| Compound | Space group | Theory | B0 [GPa] | measured |
|---|---|---|---|---|
| Ba5Sr2O5(O2)2 | I4/mmm, #139 | DFT (r2SCAN) | 74 | - |
| Zr2VCo2IrGeBi2 | Imm2, #44 | DFT (r2SCAN) | 142 | - |
| Ba2RhPd | Pmma, #51 | DFT (r2SCAN) | 34 | - |
| Mg6B14O26(SO4) | R3, #146 | DFT-PBEsol | 145 | - |
| LiCaP | Pnma, #62 | DFT (r2SCAN) | 51 | - |
| LiAg3O4 | P2_1/c, #14 | DFT (r2SCAN) | 73 | - |
| Sr3B2N4 | Fd-3m, #227 | DFT (r2SCAN) | 72 | - |
| Cu6Al19S32 | P-42m, #111 | DFT (r2SCAN) | 57 | - |
| W2NiPt3 | C2/m, #12 | DFT (r2SCAN) | 287 | - |
| YFe2Si3 | P-3m1 | DFT (r2SCAN) | 132 | - |
| LaRuGe | Pnma | DFT (r2SCAN) | 105 | - |
| TiFeCo2 | P4/mmm, #123 | DFT (r2SCAN) | 179 | - |
| Be2BPN4 | C222_1, #20 | DFT (r2SCAN) | 257 | - |
| Y3AsTe3 | I4_132, #214 | r2SCAN+rVV10 | 47 | - |
| CsMo3Se3 | P63/m | r2SCAN+rVV10 | 37 | - |
| Ta2WAu | P4/mmm | DFT (r2SCAN) | 230 | - |
| Zr7TiNi8CAs7 | Pm | DFT-PBEsol | 173 | - |
| CaCoSi | P4/nmm, #129 | DFT (r2SCAN) | 65 | - |
| Sr3GeO5 | P4/ncc, #130 | DFT (r2SCAN) | 54 | - |
| ScNb2N3 | C2/m, #12 | DFT (r2SCAN) | 279 | - |
| bixbyite titanium(III) oxide | Ia-3, #206 | r2SCAN+U | 198 | Ti2O3 (R-3c): bulk modulus 207.6 GPa (adiabatic) |
| Mo2Pd | C2/m, #12 | DFT (r2SCAN) | 235 | - |
| Sc18Hf4Zn41 | P3, #143 | DFT (r2SCAN) | 89 | - |
| K4Sn3GeO6 | R3 | r2SCAN+rVV10 | 31 | - |